First-principles data

VASP (PBEsol) run on ZnTe, doped with 10^17.5 cm⁻³ N, grown at 500 °C with anion share 0 and 10^−1 bar of hydrogen, annealed at 450 °C finished: log10 p (cm^-3) = 17.42, solute supersaturation Δμ = 0.00102 eV
r²SCAN+rVV10 run on Ga3AlAs4 [P63mc] finished: magnetization M = 0.0 Bohr magnetons per atom
r²SCAN+rVV10 run on sodium indium tin oxide NaInSnO4 [Pnma] finished: E_form = -1.9 eV/atom
r²SCAN+rVV10 run on Cs2CuHS2 [C2/m] finished: E_form = -0.9 eV/atom
r²SCAN solubility by mass action in a pair-diffusion simulation run on 34 nm of Si with 4×10²⁰ cm⁻³ As on 5×10¹⁸ cm⁻³ B, after 0.075 s at 1150 °C with 2.3 times the interstitials finished: activated dopant concentration at the surface = 15.9 10¹⁹ cm⁻³
r²SCAN+rVV10 run on MnBrCl [P2/m] finished: exfoliation energy per unit area without the van der Waals term = 1.9 meV/Å^2
Our DFT code (PBEsol) run on Ru: the Ru(0001) surface with 1 O, 2 Ru and 1 H added, structure 55451d finished: ΔE vs. initial structure = -0.49 eV
r²SCAN+rVV10 run on thorium rhodium boride ThRh3B [Pm-3m], (1 1 1) facet finished: γ_surf = 2.2 J/m2
VASP (PBE) run on doped AlInP2 layer (d = 0.7 µm, N = 1·10¹⁵ cm⁻³) finished: VBD = 43.1 V, log10 of the tunneling current density at breakdown = -14.7 A/cm², ionization threshold energy for electrons = 2.82 eV, electric field at αp = 10⁴ cm⁻¹ = 0.617 MV/cm
r2SCAN run on thulium copper sulfide TmCuS2 [P2/m] (remark: 4f levels left out) finished: theoretical electronic band gap = 1.4 eV
r2SCAN run on Rh-Sn compound RhSn4 [P3121], (10-11) facet finished: γ_surf = 0.7 J/m2
r2SCAN run on HfW2O8 [P-3m1] finished: CBM effective mass = 0.97 mₑ
HSE06 run on InGe2TaO8 [C2/c] finished: theoretical minimum direct energy gap = 5.10 eV
VASP (PBEsol with hybrid band edges) run on GaSb with 20% GaAs, doped with 10^19.7 cm⁻³ Zn, grown at 700 °C with anion share 0.42 finished: log10 p (cm^-3) = 19.70, acceptor level measured from the valence-band edge = 0.0130 eV, solute supersaturation Δμ = -0.245 eV
PBE run on Ba2Lu4Rh11 [P-3m1] finished: crystal density = 10.28 g/cm3, E_hull (compound itself excluded from the hull) = 20 meV atom⁻¹, atomisation energy per atom = 5.44 eV/atom, density of states at the Fermi level = 0.60 per eV per atom
r2SCAN run on ZrGeSi2 [Cmcm], He_{i} finished: binding energy (BE) of one additional He atom = -1.46 eV, ΔV on adding one He atom = 4.6 Å^3, net spin moment change of the simulation cell after inserting one helium atom = 0.00 Bohr magnetons
VASP (PBEsol with hybrid band edges) run on 4H-SiC crystal grown in hydrogen (10^−1 bar, 2000 °C, anion share 0.5) with Al incorporated at 10^20.4 cm⁻³ and then heat-treated at 1200 °C (remark: hydrogen from H2 or its compound with the anion, whichever gives it the lower chemical potential; in holes, at the solubility limit) finished: log10 of the maximum achievable doping in cm⁻³ = 17.29
r²SCAN, for its lowest face run on Sr-Nd-Ni compound Sr3NdNi4 [R-3m] finished: surface energy = 0.35 J/m2, work function Φ = 2.94 eV
r²SCAN+rVV10 run on cesium palladium telluride CsPdTe [P21/c] finished: atomic volume = 34 Å3/atom
vdW-DF3-opt2 run on NaAs4O6Cl [Cm] finished: E_form = -1.4 eV/atom
PBEsol run on CeNiSn [Pnma] finished: crystal density = 8.64 g/cm3, density of states at the Fermi level = 0.94 per eV per atom
r2SCAN run on actinium palladium silicide AcPd2Si2 [I4/mmm] finished: atomic volume = 19 Å3/atom
PBE run on Sc-Co compound Sc2Co [I4/mcm], (2 1 1) facet, treated as non-magnetic finished: γ_surf = 1.1 J/m2
Our DFT code (PBEsol) run on Si: silicon with 2 Pt and 2 H added, structure ca6f9c finished: ΔE vs. initial structure = -0.90 eV
r2SCAN run on CaFe2O4-type CaGa2O4, neutral V_{O}, O-rich conditions finished: formation energy E_f = 5.7 eV
r2SCAN run on barium silver germanide Ba2AgGe [Amm2] (remark: the magnetic order is undecided) finished: largest local moment = 0.07 Bohr magnetons, saturation magnetic polarisation Js = 0.05 T, magnitude of the spin polarization at the Fermi level = 11 %
band alignment in G0W0 (on r²SCAN's bands) run on thallium aluminum selenide Tl3AlSe4 [I-42m], (1 1 0) facet finished: quasiparticle ionisation energy (IE) from G_0W_0 = 5.27 eV, E_vac − E_CBM (G0W0, most stable face) = 3.66 eV
learned potential, on a structure that it relaxed and DFT didn't run on Rh-Sn compound RhSn [Pnma], (0 1 1) facet finished: machine-learning force field (MLFF) adsorption energy ΔE_ads of O at a geometry relaxed only with the MLFF = 1.56 eV
r²SCAN+rVV10 run on Au-Pb-Sn compound AuPbSn [P63mc], (0001) facet finished: γ_surf = 0.4 J/m2
r²SCAN+rVV10 run on zirconium tin sulfide ZrSnS4 [P-3m1] finished: magnetization M = 0.0 Bohr magnetons per atom
r2SCAN run on LuCo2Si2 [I4/mmm] finished: magnetization M = 0.0 Bohr magnetons per atom
r2SCAN run on La-Pt-Zn compound LaPtZn [Pnma] finished: atomic volume = 21 Å3/atom